{"formula": "PbSi₅C₆", "sg": "Pmm2", "xc": "PET-OMAD-S (machine-learned potential)", "shear modulus (Hill average) [GPa]": 138.5, "Young's modulus (Hill average) [GPa]": 335.1, "Poisson's ratio (Hill average)": 0.209, "longitudinal speed of sound in a polycrystal [km/s]": 8.599, "transverse speed of sound in a polycrystal [km/s]": 5.213, "elastic Debye temperature [K]": 762.3}
{"formula": "Ni₂PdGe₄", "sg": "R3̄m", "case": "+4.5% biaxial strain in the (0001) plane", "xc": "HSE06", "calculated band gap [eV]": 0.00}